Calculated properties

PET-MAD-S 1.6 (machine-learned potential) predicts that InAl5PAs5 in Pm has a bulk modulus K of 67 GPa.

MACE-MPA-0 (machine-learned potential) predicts that intermetallic Co3RhAg2Cu2 in P1 has a bulk modulus K of 140 GPa.

SevenNet-0+D3(BJ) (machine-learned potential) gives LaNaOSe in R3m (remark: doubtful: the cell is unstable against strain in DFT) a bulk modulus K of 47 GPa.

PBE gives Si4Sn3Ge in P-43m a bulk modulus K of 59 GPa.

In experiments on CdTe (F-43m), the bulk modulus is 42 GPa (cubic ZnS type, mean cation polyhedral modulus, equals crystal's by symmetry). PET-OMAD-S (machine-learned potential) gives cadmium telluride a bulk modulus K of 41 GPa.

PBEsol gives SnSi3C4 in P-43m a bulk modulus K of 196 GPa.

SevenNet-l3i5 (machine-learned potential) gives CsAgO in I4/mmm a bulk modulus K of 23 GPa.

MACE-MPA-0 (machine-learned potential) gives TiSnSe4O12 in P-1 a bulk modulus K of 37 GPa.